{"formula": "rutile vanadium dioxide(1 0 1) surface", "sg": "P4_2/mnm", "case": "4.8 Å film", "xc": "hybrid DFT (HSE06)", "remark": "doubtful: the cells may be in different spin or electronic states, so their differences needn't come from the stated change", "IP [eV]": 6.30}
{"formula": "Y2CuGa", "sg": "Fm-3m", "case": "(110) surface, 9.9 Å film", "xc": "DFT (PBEsol)", "work function [eV]": 3.47}
{"formula": "Cd3HgZn4S8", "sg": "Pm", "case": "substitutional Al on the Cd site (site 3 of 3), 1 in 6", "xc": "DFT-LDA", "remark": "doubtful: it includes the strain energy of another functional's geometry", "substitutional energy [eV]": -0.63}
{"formula": "Ir4Ni", "sg": "C2/m", "xc": "DFT (r2SCAN)", "electronic DOS in a window of about ±0.4 eV centered on the Fermi energy [states/eV per atom]": 1.131}
{"formula": "Sc2NiCu6", "sg": "C2/m", "xc": "MACE-MPA-0 (machine-learned potential)", "lowest zone-centre optic mode frequency (negative when imaginary) [1/cm]": 98.89}
{"formula": "Ti2NiAl3", "sg": "P63/mmc", "case": "(10-10) surface, 4.4 Å film", "xc": "DFT (r2SCAN)", "remark": "doubtful", "specific surface energy [J/m^2]": 1.83}
{"formula": "orthorhombic copper germanate", "case": "substitutional Mg on the Ge site, 1 in 6", "xc": "rVV10", "remark": "not the ground state", "total magnetic moment per cell [Bohr magnetons]": 4, "largest local spin magnetic moment μ_spin [Bohr magnetons]": 0.565}
{"formula": "Cs2TaOCl5", "sg": "I4mm", "case": "neutral missing Cs atom, 36-atom cell", "xc": "DFT (PBEsol)", "total magnetic moment per cell [Bohr magnetons]": 0.923, "largest local spin magnetic moment μ_spin [Bohr magnetons]": 0.167}
{"formula": "CrMnAl2", "case": "(110) film, about 10 Å thick, with Ga for the outermost Al", "xc": "DFT (r2SCAN)", "remark": "doubtful", "work function [eV]": 4.48}
{"formula": "Mg2Cd3Se2Te3(0 1 0) surface", "sg": "Cm", "case": "6.7 Å film", "xc": "DFT (r2SCAN)", "specific surface energy [J/m^2]": 0.38}
{"formula": "RbMgRhCl6(11-20) surface", "sg": "P312", "case": "12.5 Å film", "xc": "r²SCAN+D3(BJ)-ATM+SOC", "remark": "doubtful: it includes the strain energy of another functional's geometry", "specific surface energy [J/m^2]": 0.44}
{"formula": "Pb3TiSn2O9", "sg": "P3m1", "xc": "DFT (r2SCAN)", "cell parameter a [Å]": 5.719, "lattice parameter c [Å]": 7.064}
{"formula": "LaAuO(1 0 1) surface", "sg": "P4/nmm", "case": "10.6 Å film", "xc": "r²SCAN+D3(BJ)-ATM", "specific surface energy [J/m^2]": 0.84}
{"formula": "AgSnBi", "sg": "I4mm", "case": "(100) surface, 5.0 Å film", "xc": "DFT-LDA", "remark": "doubtful", "electronic DOS in a window of about ±0.2 eV centered on the Fermi energy [states/eV per atom]": 0.373}
{"formula": "TiAu2Sn", "sg": "P4/mmm", "case": "neutral Sn-on-Au antisite defect, 32-atom cell", "xc": "rev-vdW-DF2", "electronic DOS in a window of about ±0.4 eV centered on the Fermi energy [states/eV per atom]": 0.647}
{"formula": "Cu2B2S3Se", "sg": "C2", "case": "substitutional Pd on the Cu site, 1 in 8", "xc": "DFT (PBEsol)", "remark": "doubtful", "total magnetic moment per cell [Bohr magnetons]": 0.096, "largest local spin magnetic moment μ_spin [Bohr magnetons]": 0.032}